DFT results

Formula & Space group & Case & Theory & Remark & VBM depth below vacuum [eV] \\
\hline
CdNiF₄ & - & slab cut parallel to the (010) plane, ~10 Å thick ({110} of the parent tetragonal lattice), outermost F replaced by Cl & DFT (r2SCAN) & - & 6.54 \\
ZrO₂ & - & slab cut parallel to the (110) plane, approximately 7 Å thick, with W on the outermost Zr sites & DFT (PBEsol) & - & 4.95 \\
GaBr₂ & - & slab cut parallel to the (001) plane, approximately 10 Å thick, with Cl on the outermost Br sites & rev-vdW-DF2 & - & 7.05 \\
Ag3AuS2 & Ibam & (010) surface, 19.0 Å film & HSE12+SOC & - & 5.28 \\
LaI₃ & Cmcm & freestanding sheet, 3-layer & r2SCAN+D3(BJ) & - & 6.21 \\
CaO₂(001) & Immm & film thickness 9.1 Å & DFT (PBEsol) & - & 3.90 \\
Ca₂Hf₃O₈(110) & C2/m & film thickness 10.9 Å & DFT (PBEsol) & - & 6.00 \\
ordered SnSe₁.₅Te₀.₅ & Pmn2₁ & freestanding sheet, number of layers: 1 & r2SCAN+D3(BJ) & doubtful & 5.53 \\
Sr₂ZnGeN(010) & P2₁/m & film thickness 3.8 Å & r2SCAN+D3(BJ)-ATM & - & 2.36 \\
YH₂Cl(112̄0) & P6/mmm & film thickness 7.6 Å & DFT (r2SCAN) & - & 5.47 \\
Rb₂K₂CdP₂(112̄0) & R3̄m & film thickness 11.6 Å & hybrid DFT (HSE06) & - & 2.86 \\
scheelite-type ErVO₄(001) & - & film thickness 5.5 Å & HISS & - & 9.12 \\
ordered MoSe₀.₅Te₁.₅ & C2/m & freestanding sheet, number of layers: 1 & DFT-LDA & doubtful & 5.11 \\
AlB₂N₂P(100) & I4̄m2 & film thickness 8.9 Å & r2SCAN+D3(BJ)-ATM & - & 4.48 \\
KAg₂PSe₄(100) & I4̄2m & film thickness 10.3 Å & hybrid DFT (HSE06) & - & 5.26 \\
cubic ZnO₂(001) & - & film thickness 7.3 Å & DFT (PBEsol) & - & 5.20 \\
MgBe₂Zn₂S₅(112̄0) & R3m & film thickness 5.5 Å & r2SCAN+D3(BJ) & - & 6.41 \\
RbNaO(100) & P4/nmm & film thickness 8.1 Å & DFT (r2SCAN) & - & 1.95 \\
Sn₃Se₄(001) & C2/m & film thickness 12.4 Å & HISS & - & 5.38 \\
Rh2O3(II)-type Ga₂O₃(100) & - & film thickness 7.4 Å & HISS & - & 8.07 \\
LiHTe(110) & Pmc2₁ & film thickness 3.7 Å & DFT (PBEsol) & - & 5.29 \\
Bi₂S₂Se & R3̄m & freestanding sheet, number of layers: 1 & r2SCAN+D4 & - & 6.62 \\
CaAgBi(101̄0) & P6₃mc & film thickness 8.3 Å & hybrid DFT (HSE06) & - & 4.34 \\
CaMgSb & I4/mmm & (100) surface, 4.4 Å film & hybrid DFT (HSE06) & - & 3.60 \\
ordered MgS₀.₅Te₀.₅(112̄0) & R3m & film thickness 6.4 Å & HISS+SOC & - & 6.23 \\
Ga₄N₂PAs(010) & Cm & film thickness 8.8 Å & hybrid DFT (HSE06) & - & 5.23 \\
Cd5Se2Te3 & Imm2 & (100) surface, 6.7 Å film & DFT (PBEsol) & - & 5.39 \\
ordered Ga₀.₄Al₀.₆Sb(100) & I4̄m2 & film thickness 4.3 Å & DFT (r2SCAN) & - & 5.26 \\
BaReF₆(112̄0) & R3̄m & film thickness 7.5 Å & r2SCAN+rVV10 & - & 6.09 \\
CoI₃ & C2/m & freestanding sheet, 2-layer & DFT-LDA & - & 5.53 \\
ilmenite-type ZnSiO₃(112̄0) & R3̄ & film thickness 7.1 Å & HISS & - & 8.79 \\
YWN₃(010) & Ama2 & film thickness 21.7 Å & DFT (r2SCAN) & - & 4.92 \\